Simulation summary

Q: What does r2SCAN give for P-site N (N_P) in Na₂PSe₃ (No. 64) (site fraction 1/4)?
A: The substitution energy is 3.42 eV.

Task: estimate the r2SCAN result for a neutral C interstitial in Ti2In (P63/mmc) (36-atom cell, from the pure elements) (remark: doubtful: the cell, or its vacuum, may be too small for this result).
Answer: energy of formation -0.75 eV

Task: estimate the HSE06 result for YLuBi2O8 (C2).
Answer: unit-cell parameter a 7.204 Å, b 11.06 Å, cell length c 5.200 Å, ρ 8.698 g/cm³, average nearest-neighbor distance ⟨d_NN⟩ 2.062 Å and conventional-cell β 131.8 degrees

Task: estimate the PBEsol result for Sc₂BiSbS₄ (No. 5).
Answer: V/N 23.4 Å3/atom

Q: What does HSE06 give for a (010)-oriented CeRuSn surface (No. 12) (thickness t = 7.1 Å)?
A: The vacuum work function is 3.80 eV.

Q: What does HSE06 give for a (11-20)-oriented film of Y₂PtTe (~10 Å thick, indexed on the ordered crystal's axes)?
A: The DOS within ~0.2 eV of E_F is 0.434 states/eV per atom.

Q: What does r2SCAN+SOC give for Pt₄PdCu₄ (No. 139) (remark: doubtful: it includes the strain energy of another functional's geometry)?
A: The formation energy from the elements is -0.10 eV atom⁻¹.

Q: What does optB88-vdW give for a free-standing 2D crystal of Cu₂Sb₂S₅ (No. 12) (2L)?
A: The vacuum work function is 6.02 eV.

Q: What does PBEsol give for Al substituting for Ge in ZrGe (Pnma) (1 in 16)?
A: The DOS within ~0.4 eV of E_F is 0.336 states/eV per atom.

Q: What does PBEsol give for a (001)-oriented CaMgPd surface (No. 62) (thickness t = 12.6 Å)?
A: The surface formation energy is 0.95 J/m2.

Task: estimate the r2SCAN result for Re-site vanadium (site 1 of 2) in Re₃MoO₁₂ (No. 47) (site fraction 1/6).
Answer: DOS within ~0.4 eV of E_F 0.167 states/eV per atom

Q: What does optPBE-vdW give for Sc substituting for Ti in Mg2TiPd9 (P4/mmm) (1 in 4)?
A: The DOS within ~0.4 eV of E_F is 0.862 states/eV per atom.

Q: What does HSE06 give for Co substituting for Cu in MoCuAl4 (P4/mmm) (1 in 4)?
A: The DOS within ~0.4 eV of E_F is 0.412 states/eV per atom.

Q: What does r2SCAN give for a neutral Ag-on-Na antisite (site 2 of 2) in Na2AgSbBr6 (R3) (40-atom cell)?
A: The mean outward NN displacement Δr around the defect is -0.068 Å and the largest displacement magnitude among host-lattice atoms is 0.109 Å.

Task: estimate the r2SCAN result for Ti-site Te (Te_Ti) in tetragonal strontium titanate (No. 140) (site fraction 1/8).
Answer: substitution energy 8.99 eV

Task: estimate the vdW-DF2 result for a (010)-oriented ordered Cd₀.₂Zn₀.₈Se₀.₄Te₀.₆ surface (No. 8) (thickness t = 4.2 Å).
Answer: ionization potential 5.77 eV

Q: What does HSE06 give for the (11-20) surface of MoZnInF6 (P312) (5.5 Å film)?
A: The average nearest-neighbor distance ⟨d_NN⟩ is 1.997 Å, the slab thickness d between the centres of the outermost atoms is 4.889 Å and the minimum atomic pair distance r_min is 1.871 Å.

Q: What does PBEsol give for a neutral In-on-Ge antisite in Sr3AuIn3Ge2 (P31m) (27-atom cell)?
A: The DOS within ~0.4 eV of E_F is 0.334 states/eV per atom.

Q: What does PBEsol give for a (11-20)-oriented TiCo₂Al₂ surface (No. 160) (thickness t = 8.2 Å)?
A: The vacuum work function is 3.70 eV.

Task: estimate the PBEsol result for a (11-20)-oriented CsNiCl3-type rubidium cobalt trichloride surface (thickness t = 10.4 Å).
Answer: DOS within ~0.2 eV of E_F 0.865 states/eV per atom, spin polarization near the Fermi level -97.24 % and highest spin magnetic moment among all atomic sites 2.481 Bohr magnetons

Task: estimate the PBEsol result for a (100)-oriented potassium trisulfide surface (No. 36) (thickness t = 7.2 Å).
Answer: ionization potential 4.71 eV

Task: estimate the optB88-vdW result for Zn-site In (In_Zn) in PdCuZnAl (No. 99) (site fraction 1/8) (remark: doubtful: it includes the strain energy of another functional's geometry).
Answer: substitution energy 0.49 eV

Task: estimate the PET-OMat-S (machine-learned potential) result for MgIrP (Pnma).
Answer: V/N 15.1 Å3/atom

Task: estimate the PBEsol result for ordered SrNiSn₀.₅Ge₁.₅ (No. 8).
Answer: formation energy from the elements -0.55 eV atom⁻¹

Task: estimate the PBEsol result for a (10-11) film of Fe4Ni (about 8 Å thick ({733} on the underlying cubic axes)).
Answer: unit-cell parameter a 2.425 Å, b 20.04 Å, average nearest-neighbor distance ⟨d_NN⟩ 2.369 Å and distance between the outermost atomic planes 8.186 Å

Q: What does HSE06 give for a neutral In vacancy defect (Vac_In) (site 1 of 2) in ordered Sc₀.₂In₀.₄Al₀.₄N (No. 8) (calculated in a cell of 30 atoms)?
A: The computed widest gap in the density of states around E_F is 3.117 eV and the computed energy gap between occupied and unoccupied states is 0.000 eV.

Task: estimate the WC result for Y-site Hf (Hf_Y) in Mg₅La₂Y (No. 12) (site fraction 1/4).
Answer: DOS within ~0.4 eV of E_F 0.842 states/eV per atom

Task: estimate the r2SCAN+SOC result for Cu-site Co (Co_Cu) in La₃Cu (No. 62) (doped with 25% cobalt).
Answer: DOS within ~0.4 eV of E_F 1.145 states/eV per atom

Task: estimate the mBEEF result for the (110) surface of Sc2FePt (P4/mmm) (9.0 Å film).
Answer: DOS within ~0.2 eV of E_F 0.676 states/eV per atom, spin polarization near the Fermi level -7.49 % and highest spin magnetic moment among all atomic sites 2.784 Bohr magnetons

Task: estimate the PBEsol result for Ti6C2O (P42/mnm).
Answer: V/N 12.5 Å3/atom

Task: estimate the PBEsol result for Mn substituting for Cr in Cr2Hf2C3 (P-1) (1 in 10).
Answer: unit-cell parameter a 3.076 Å, b 5.177 Å, cell length c 5.541 Å, ⟨d_NN⟩ (dopant site, 4-fold coordination) 1.948 Å and relative change in volume per atom -0.233 %

Q: What does PBEsol give for Zr₆MoAg (No. 12) (remark: doubtful: it relaxed to a cell whose proportions differ from the given one's by over 8%)?
A: The bulk modulus B_0 is 115 GPa.